[PBEsol+U] monoclinic HgMn3STe3 (C2): net magnetic moment = 0.0 μB/atom